Calculations on substitutional C on the O site paired with substitutional Nb on the Hf site in m-hafnia (charge +3, on the O site with 3 Hf at 2.04 to 2.14 Å, atom: Nb with 6 O at 1.96 to 2.29 Å and 1 C at 2.02 Å, part of the defect) with r2SCAN ΔSCF (remark: such values missed their lab check, which had only other elements) yield a core-level Nb 3d binding-energy shift (relative to Nb on Hf's site at charge +1) of -0.47 eV, an initial-state part of the Nb 3d shift (relative to Nb on Hf's site at charge +1) of -0.46 eV and a final-state (screening) part of the Nb 3d shift (relative to Nb on Hf's site at charge +1) of -0.01 eV.